At the r²SCAN+D3(BJ)-ATM level, a free-standing 2D crystal of monoclinic BiIn$_2$Sb$_3$Te$_9$ (space group No. 8) (1 monolayer) shows a CBM depth below vacuum of 4.75 eV.

According to r²SCAN, a (3 1 1)-oriented surface of cubic magnesium silicide (space group No. 225) (22.9-Å-thick slab) has a CBM depth below vacuum of 3.61 eV.

At the vdW-DF-C09 level, a free-standing 2D crystal of monoclinic AgNCO (space group No. 11) (2-layer stack) shows a CBM depth below vacuum of 4.21 eV.

According to LDA, KAuCl2 (100) (space group C2/m) (12.2 Å film) has a CBM depth below vacuum of 3.11 eV.

According to HISS, the (100) surface of MgZnO2 (space group P-4m2) (8.1 Å film) has a CBM depth below vacuum of 2.72 eV.

At the HLE16 level, a sheet of ZrTiI4 shows a CBM depth below vacuum of 5.33 eV.

According to rVV10+U+SOC, a (0 0 1)-oriented surface of triclinic Cd$_2$CuP$_2$O$_8$ (space group No. 2) (6.5-Å-thick slab) has a CBM depth below vacuum of 5.06 eV.

According to HSE06, a (0 0 1)-oriented surface of monoclinic Ca$_2$LaSbO$_6$ (space group No. 14) (12.3-Å-thick slab) (remark: doubtful: the cells may differ in a second way, such as a distortion that only some of them made, so their differences needn't come from the stated change) has a CBM depth below vacuum of 1.24 eV.

At the r²SCAN level, a (1 0 0)-oriented surface of monoclinic BaAg$_2$SiSe$_2$Te$_2$ (space group No. 5) (11.0-Å-thick slab) (remark: doubtful: the cells may differ in a second way, such as a distortion that only some of them made, so their differences needn't come from the stated change) shows a CBM depth below vacuum of 3.72 eV.

According to r²SCAN, a (1 0 0)-oriented surface of orthorhombic Sr$_3$SiO (space group No. 62) (14.1-Å-thick slab) has a CBM depth below vacuum of 1.57 eV.

According to HISS, the (100) surface of Y2MnAsO8 (space group I-4m2) (10.6 Å film) has a CBM depth below vacuum of 4.79 eV.

At the HSE06 level, a (0 0 1)-oriented surface of orthorhombic BaCu$_2$S$_2$ (space group No. 62) (5.1-Å-thick slab) shows a CBM depth below vacuum of 2.70 eV.

According to BEEF-vdW, a (10$\bar{1}$0)-oriented surface of rhombohedral Tl$_2$MnGeCl$_6$ (space group No. 148) (8.3-Å-thick slab) (remark: not the ground state) has a CBM depth below vacuum of 3.67 eV.

At the LDA level, a free-standing 2D crystal of LuH$_2$Br shows a CBM depth below vacuum of 3.43 eV.

According to vdW-DF-C09, a (1 0 0)-oriented surface of orthorhombic LiCaBi (space group No. 62) (7.7-Å-thick slab) has a CBM depth below vacuum of 2.59 eV.

According to LDA, a free-standing 2D crystal of monoclinic gallium(III) selenide (space group No. 12) (1 monolayer) has a CBM depth below vacuum of 4.31 eV.

At the PBEsol level, a (0 1 0)-oriented surface of monoclinic InGaP$_2$ (space group No. 8) (10.0-Å-thick slab) shows a CBM depth below vacuum of 4.30 eV.

At the r²SCAN+SOC level, a (0 0 1)-oriented surface of tetragonal Rh$_2$WO$_6$ (space group No. 136) (18.0-Å-thick slab) shows a CBM depth below vacuum of 4.23 eV.

According to HSE06, a (1 1 0)-oriented surface of tetragonal lithium aluminum selenide (space group No. 122) (4.1-Å-thick slab) has a CBM depth below vacuum of 2.80 eV.

According to LDA, a (0 0 1)-oriented surface of monoclinic MgHgO$_2$ (space group No. 15) (5.3-Å-thick slab) has a CBM depth below vacuum of 3.75 eV.

According to PBEsol+D3(BJ), a (1 0 0)-oriented surface of orthorhombic RbO$_4$Br (space group No. 62) (14.1-Å-thick slab) has a CBM depth below vacuum of 3.25 eV.

At the HISS level, a (11$\bar{2}$0)-oriented surface of trigonal Al$_4$PAsSb$_2$ (space group No. 156) (6.2-Å-thick slab) shows a CBM depth below vacuum of 4.30 eV.

At the WC level, a (0 1 0)-oriented surface of monoclinic Pb$_5$SnTe$_6$ (space group No. 12) (20.4-Å-thick slab) shows a CBM depth below vacuum of 3.91 eV.

Experiment gives InAs (zincblende, F-43m) an electron affinity of 4.9 eV (298 K). According to rSCAN, the (001) surface of InAs (space group P42/mnm) (6.5 Å film) has a CBM depth below vacuum of 4.72 eV.

At the r²SCAN+D3(BJ) level, a (10$\bar{1}$0)-oriented surface of rhombohedral NaLuO$_2$ (space group No. 166) (9.5-Å-thick slab) shows a CBM depth below vacuum of 2.22 eV.

According to HSE12, a (1 0 0)-oriented surface of tetragonal InAlSe$_2$ (space group No. 140) (4.1-Å-thick slab) (remark: doubtful: this k-mesh is coarse for a metal) has a CBM depth below vacuum of 5.30 eV.

According to WC, a (1 0 0)-oriented surface of tetragonal NaMg$_2$AlS$_4$ (space group No. 121) (9.0-Å-thick slab) has a CBM depth below vacuum of 3.58 eV.

At the HSE06 level, a (1 0 0)-oriented surface of famatinite-type InGa$_3$N$_4$ (9.3-Å-thick slab) shows a CBM depth below vacuum of 3.24 eV.

At the r²SCAN level, a (0 1 0)-oriented surface of rhombohedral CdHg$_2$Zn$_2$Te$_5$ (space group No. 160) (4.5-Å-thick slab) shows a CBM depth below vacuum of 3.43 eV.

According to PBEsol, a (1 0 0)-oriented surface of orthorhombic KBa$_2$BiO$_5$ (space group No. 71) (8.6-Å-thick slab) has a CBM depth below vacuum of 2.80 eV.

At the BLYP level, a (001)-cut slab of cesium borohydride (thickness t ≈ 14 Å (ordered-cell indices), Cl substitution at the outermost H sites) shows a CBM depth below vacuum of 2.26 eV.

According to GAM, a (1 1 0)-oriented surface of monoclinic Ta$_2$Se$_3$ (space group No. 11) (8.9-Å-thick slab) has a CBM depth below vacuum of 3.51 eV.